crystal & functional & remark & AF thermal conductivity at 300 K [W m-1 K-1] & thermal diffusivity at 300 K [mm²/s] \\
\hline
a-SiO$_2$–MgO (59 mol% SiO$_2$, 41 mol% MgO) & r2SCAN+rVV10 & a learned potential made the glass; this method failed its lab check; its conductivities tend to be low & 1.02 & 0.485 \\
a-C$_{45}$H$_{15}$N$_{23}$Si$_{17}$ (ρ = 3.127 g/cm³) & r2SCAN+rVV10 & a learned potential made the glass; the glass is under strong stress; the alloy has partly unmixed; this method failed its lab check; its conductivities tend to be low & 1.49 & 0.689 \\
a-Si$_{0.87}$Mg$_{0.13}$O$_{0.61}$N$_{0.84}$ & r2SCAN+rVV10 & a learned potential made the glass; this method failed its lab check; its conductivities tend to be low & 1.19 & 0.590 \\
a-SnO$_2$–MgO–ZnO–WO$_3$ (56 mol% SnO$_2$, 23 mol% MgO, 16 mol% ZnO, 5 mol% WO$_3$) & r2SCAN+rVV10 & a learned potential made the glass; this method failed its lab check; its conductivities tend to be low & 0.789 & 0.316 \\